With rev-vdW-DF2, we obtain for Ni5Pt2Fe (space group Cmmm) a mean density of states in a window of roughly ±0.4 eV centred on EF of 1.309 states/eV per atom, a spin polarization near EF of -35.79 % and a maximum atom-resolved spin moment of 2.828 μB.

Calculations on a neutral O interstitial in HfTe2 (space group P6_3mc) (24-atom host supercell) with mBEEF yield a mean density of states in a window of roughly ±0.4 eV centred on EF of 0.138 states/eV per atom.

With HSE06, we obtain for substitutional Sr on the La site (3-fold site) in SnPt2La5 (space group Fmmm) (substitution level 1/20) a mean density of states in a window of roughly ±0.4 eV centred on EF of 0.752 states/eV per atom.

Calculations on a neutral vacancy on the Ni sublattice (next to 1 Ge and 11 Ni) in Ni8Ge (space group I4/mmm) (27-atom host supercell) with BEEF-vdW yield a mean density of states in a window of roughly ±0.4 eV centred on EF of 1.437 states/eV per atom, a total magnetization of the cell of 7.141 μB and a maximum atom-resolved spin moment of 0.419 μB.

Calculations on substitutional Hf on the Zr site in Pt2ZrSe6 (space group P-3m1) (substitution level 1/4) with r²SCAN+D3(BJ) yield a mean density of states in a window of roughly ±0.4 eV centred on EF of 0.122 states/eV per atom.

With vdW-DF3-opt1, we obtain for a neutral Mg-on-Al antisite in Mg2Ir5AlB2 (space group P4/mbm) (40-atom cell) a mean density of states in a window of roughly ±0.4 eV centred on EF of 0.326 states/eV per atom.

Calculations on V3C (space group Pnma) with SOGGA yield a mean density of states in a window of roughly ±0.4 eV centred on EF of 0.820 states/eV per atom.

With TM, we obtain for substitutional Si on the C site in TlLu3C (space group Pm-3m) (substitution level 1/8) (remark: doubtful) a mean density of states in a window of roughly ±0.4 eV centred on EF of 0.299 states/eV per atom.

Calculations on substitutional Si on the Sn site in CaLa2CSn (space group P2/m) (substitution level 1/6) with r²SCAN yield a mean density of states in a window of roughly ±0.4 eV centred on EF of 0.290 states/eV per atom.

Calculations on BiSnAu3In4 (space group P3m1) with AM05 yield a mean density of states in a window of roughly ±0.4 eV centred on EF of 0.371 states/eV per atom.

With r²SCAN+SOC, we obtain for substitutional Se on the Te site (site 2 of 2) in La6GeTe3S2 (space group C2/m) (substitution level 1/9) a mean density of states in a window of roughly ±0.4 eV centred on EF of 0.457 states/eV per atom.

Calculations on Hf2MnCo3 (space group R-3m) with HSE06 yield a mean density of states in a window of roughly ±0.4 eV centred on EF of 0.410 states/eV per atom, a spin polarization near EF of -3.67 % and a maximum atom-resolved spin moment of 3.276 μB.

With HSE06, we obtain for Ca5TaN4F2 (space group Amm2) (remark: doubtful: a missing or small moment may come from starting with too little spin, or none) a mean density of states in a window of roughly ±0.4 eV centred on EF of 0.183 states/eV per atom.

With EV93, we obtain for substitutional Au on the Pt site (site 1 of 2) in AlPt3 (space group I4/mcm) (substitution level 1/24) a mean density of states in a window of roughly ±0.4 eV centred on EF of 0.496 states/eV per atom.

Calculations on substitutional Co on the Mn site in RhIrMnTa (space group I-4m2) (substitution level 1/8) with HSE06 (remark: doubtful: it relaxed to a cell whose proportions differ from the given one's by over 8%) yield a mean density of states in a window of roughly ±0.4 eV centred on EF of 0.276 states/eV per atom, a spin polarization near EF of 1.35 %, a total magnetization of the cell of 2.377 μB and a maximum atom-resolved spin moment of 4.351 μB.

Calculations on Ga substituting for W in a sheet of WSeTe (12.5% Ga) with mTASK yield a mean density of states in a window of roughly ±0.4 eV centred on EF of 0.199 states/eV per atom.